At the DFT (r2SCAN) level, Cs4F12Mg3Sr (R-3m, No. 166) shows an electron mass (in the ab plane) of 0.48 m_e and an electron mass (along c) of 0.44 m_e. At the r²SCAN+U level, Ba4MgO12Pu3 (C2/m, No. 12) shows a nearest neighbours (Pu–O) of 2.08 Å, a nearest neighbours (Mg–O) of 2.17 Å and a nearest neighbours (Ba–O) of 2.80 Å. According to r²SCAN shifted to the HSE06 gap, Li2O2 (Cmce) has a refractive index at 589 nm (along a) of 1.50, a refractive index at 589 nm (along b) of 1.63 and a refractive index at 589 nm (along c) of 1.68. At the DFT (r2SCAN) level, CaSc2Pd9 (P4/mmm) shows a field gradient Vzz (Ca) of 0.12 ×10²¹ V/m², a field gradient's asymmetry (Ca) of 0.00, a quadrupole coupling size (Ca) of 0.117 MHz, a highest NQR line (Ca) of 0.025 MHz, a field gradient Vzz (Sc) of -0.09 ×10²¹ V/m² and a field gradient's asymmetry (Sc) of 0.00. According to r²SCAN+rVV10, Sr3CaBr6Cl2 (C2/m) has a field gradient Vzz (Ca) of 0.63 ×10²¹ V/m², a field gradient's asymmetry (Ca) of 0.20, a quadrupole coupling size (Ca) of 0.617 MHz, a highest NQR line (Ca) of 0.132 MHz, a field gradient Vzz (Cl) of -3.59 ×10²¹ V/m² and a field gradient's asymmetry (Cl) of 0.61. At the DFT (r2SCAN) level, the Mössbauer signal from 155Gd nuclei in GdInNi (P-62m, No. 189) shows an isomer shift against a source in SmPd3 (Gd) of 0.33 mm/s, a quadrupole coupling (Gd) of -0.98 mm/s, a field gradient Vzz (Gd) of -2.23 ×10²¹ V/m² and a field gradient's asymmetry (Gd) of 0.61. At the DFT (r2SCAN) level, ordered BaMg0.5Zn1.5In2 (P-4m2, No. 115) shows an interband ε2 (3 eV) of 12 and an interband ε2 (5 eV) of 4.1. At the DFT (r2SCAN) level, AcO6UY (P-31c, No. 163) shows an electrons per atom (filled shells, U 6d) of 1.7, a band centre from the valence band top (filled shells, U 6d) of -2.92 eV, an electrons per atom (filled shells, U 5f) of 2.4, a band centre from the valence band top (filled shells, U 5f) of -1.61 eV, an electrons per atom (filled shells, O 2p) of 4.7 and a band centre from the valence band top (filled shells, O 2p) of -1.76 eV.